Within HSE06, InSnSb in F-43m is found to have a highest zone-centre vibration of the computed cell of 102.7 cm⁻¹.

Mg<sub>2</sub>TeSe in P4/mmm was studied in PBEsol, where its highest zone-centre vibration of the computed cell equals 246.5 cm⁻¹ and its energy of mixing from MgSe and MgTe in the Fm-3m structure equals 53.66 meV/atom.

Mg<sub>2</sub>CoPtSb<sub>2</sub> in P-4m2 was studied in PET-OMat-S (machine-learned potential), where its highest zone-centre vibration of the computed cell equals 281.9 cm⁻¹ and its energy of mixing from MgCoSb and MgPtSb in the F-43m structure equals -8.305 meV/atom.

Ca<sub>2</sub>O<sub>2</sub>Br<sub>3</sub> in C2/m was studied in SevenNet-l3i5 (machine-learned potential), where its highest zone-centre vibration of the computed cell equals 1106 cm⁻¹.

Within r2SCAN, tetragonal SrMoO<sub>4</sub> is found to have a highest zone-centre vibration of the computed cell of 902.4 cm⁻¹.

In2AlN3 in Pm was studied in r2SCAN, where its highest zone-centre vibration of the computed cell equals 695.2 cm⁻¹.

Within PET-OMat-S (machine-learned potential), Ga<sub>2</sub>AlN<sub>2</sub>Sb in Cm is found to have a highest zone-centre vibration of the computed cell of 584.6 cm⁻¹.

Rb4Li2BiSb in Amm2 was studied in r2SCAN, where its highest zone-centre vibration of the computed cell equals 426.9 cm⁻¹ and its energy of mixing from Rb2LiBi and Rb2LiSb in the Cmcm structure equals 0.255 meV/atom.

Ca2WO5 in C2/m (on the lattice of Sr2WO5) was studied in PBEsol, where its highest zone-centre vibration of the computed cell equals 906.9 cm⁻¹.

Experimentally, unstrained NiO (rhombohedral, R-3m) has an ordered moment of 2 μB (for Ni, neutron diffraction). NiO in R-3m (-2% uniaxial strain along [1-100]) was studied in HSE06, where its highest zone-centre vibration of the computed cell equals 561.1 cm⁻¹, its largest spin moment on one atom equals 1.697 μB, its energy relative to the unstrained cell equals 3.076 meV/atom and its uniaxial stress, positive in tension equals -5.335 GPa.

Within SevenNet-l3i5 (machine-learned potential), Cd<sub>5</sub>ZnO<sub>6</sub> in P-4m2 is found to have a highest zone-centre vibration of the computed cell of 535.4 cm⁻¹.

Ba2Pb3SnS6 in C2 was studied in r2SCAN, where its highest zone-centre vibration of the computed cell equals 242.5 cm⁻¹.

Within PBEsol, CaBiF<sub>5</sub> in C2/c is found to have a highest zone-centre vibration of the computed cell of 426.5 cm⁻¹.

GaAl<sub>3</sub>PN<sub>2</sub>As in Pm was studied in r2SCAN, where its highest zone-centre vibration of the computed cell equals 690.5 cm⁻¹ and its energy of mixing from GaAl3N3As and GaAl3P3As in the Pm structure equals 14.73 meV/atom.

In<sub>4</sub>Ge<sub>2</sub>TeS in I-4 was studied in SOGGA, where its highest zone-centre vibration of the computed cell equals 242.8 cm⁻¹.

CrAu<sub>5</sub> in Cmmm (-0.75% isotropic strain within the (001) plane) was studied in MACE-MPA-0 (machine-learned potential), where its highest zone-centre vibration of the computed cell equals 172.5 cm⁻¹, its energy relative to the unstrained cell equals 0.626 meV/atom and its mean in-plane stress, positive in tension equals -0.770 GPa.